Calculated properties

When Al3InSbTe3 (space group Immm) is calculated with DFT (PBEsol), the near-Fermi-level density of states (DOS, window half-width ≈ 0.4 eV) is 0.335 states/eV per atom and the energy relative to the composition-weighted average of In₄SbTe₃ and Al₄SbTe₃ in their I4/mmm forms is 17.97 meV atom⁻¹.
We ran SevenNet-l3i5 (machine-learned potential) on Au substituting for Pd (next to 8 Pd and 4 Pt) in Pt2Pd3 (space group I4/mmm) (1 in 15) and found that its substitution energy E_sub is -0.04 eV.
When a neutral strontium antisite on the bismuth site (site 2 of 2) in BiSr₃O₆ (space group R-3, no. 148) (40-atom simulation cell, with respect to the elemental phases) is calculated with PET-OMAD-S (machine-learned potential), the E_f is 2.41 eV.
When Ag₅Au(10-10) surface (space group P-62m, no. 189) (thickness t = 12.9 Å) is calculated with DFT (PBEsol), the surface energy σ is 1.15 J/m2.
We ran DFT (PBEsol) on the (010) surface of La4N2O3 (space group C2/m) (5.5 Å film) and found that its ionisation energy is 2.87 eV.
We ran r2SCAN meta-GGA on titanium replacing tin in SnZr₃N (space group Cmcm, no. 63) (1-in-6 replacement) and found that its substitution energy E_sub is 1.62 eV.
When Cu₃Pd₃Cr(0001) surface (space group P6₃/m, no. 176) (thickness t = 8.8 Å) is calculated with r2SCAN meta-GGA (remark: not the ground state), the calculated band-gap energy is 0.00 eV.
We ran HSE06 hybrid DFT on BiGaSr(010) surface (space group Pnma, no. 62) (thickness t = 9.7 Å) and found that its calculated band-gap energy is 0.20 eV.
We ran r2SCAN meta-GGA on a neutral interstitial oxygen atom in AgMg₂F₅ (space group Cmcm, no. 63) (48-atom simulation cell, with respect to the elemental phases) and found that its E_f is 2.38 eV.
We ran r2SCAN meta-GGA on a neutral zinc antisite on the magnesium site in ZnLa₂Mg (space group Fm-3m, no. 225) (32-atom simulation cell, with respect to the elemental phases) and found that its E_f is -0.65 eV.
We ran r2SCAN meta-GGA on tellurium replacing selenium in Sn₃TiS₆Se₂ (space group C2, no. 5) (1-in-4 replacement) and found that its calculated maximum gap around the Fermi energy is 0.279 eV and its calculated gap between the highest occupied and lowest unoccupied levels is 0.279 eV.
We ran PET-OMat-S (machine-learned potential) on CoSc₄(101) surface (space group I4/m, no. 87) (thickness t = 11.9 Å) and found that its surface energy σ is 1.34 J/m2.